Computed values

DD-PBE0 on HSE06 geometries predicts that Pt_Si in 4H-SiC (4H polytype, charge +1, spin 1/2, on the hexagonal site of Si, about Cs symmetry, nucleus: Si with 4 C at 1.86 to 1.88 Å, 3.15 Å from the atom with the most spin) (remark: the isotropic part lacks core polarization) has an isotropic ²⁹Si hyperfine coupling a of 10.8 MHz and an axial ²⁹Si hyperfine coupling b (A∥ = a + 2b) of -0.88 MHz.
r²SCAN on HSE06 geometries gives the Ti_Si–Si_N complex in beta-Si3N4 (charge +3, spin 1, on the N site with 3 Si at a mean 1.74 Å, about Cs symmetry, nucleus: Si with 4 N at 1.72 to 1.80 Å, 3.67 Å from the atom with the most spin, mean of 2 alike) (remark: the isotropic part lacks core polarization) an isotropic ²⁹Si hyperfine coupling a of -3.30 MHz and an axial ²⁹Si hyperfine coupling b (A∥ = a + 2b) of -0.44 MHz.
PBEsol on HSE06 geometries predicts that In on Si's site next to interstitial Ni in diamond cubic Si [Fd-3m] (charge 0, spin 1/2, about Cs symmetry, nucleus: Si with 4 Si at 2.33 to 2.45 Å and 1 Ni at 2.37 Å, 2.37 Å from the atom with the most spin, mean of 2 alike) (remark: the isotropic part lacks core polarization) has an isotropic ²⁹Si hyperfine coupling a of 5.19 MHz and an axial ²⁹Si hyperfine coupling b (A∥ = a + 2b) of 0.88 MHz.
DD-PBE0 on HSE06 geometries predicts that the K_i–C_O complex in low quartz (SiO2) (charge 0, spin 1/2, about C1 symmetry, nucleus: Si with 3 O at 1.60 to 1.64 Å and 1 C at 1.84 Å, 1.84 Å from the atom with the most spin) (remark: the isotropic part lacks core polarization) has an isotropic ²⁹Si hyperfine coupling a of 45.5 MHz and an axial ²⁹Si hyperfine coupling b (A∥ = a + 2b) of -1.33 MHz.